First-principles data

In experiments on Tm (P63/mmc), the ordered moment is 7 μB (hexagonal, for Tm, neutron diffraction). According to HSE06+D3, hcp Tm (remark: 4f moments left out) has a spin moment of Tm of 0.37 μB.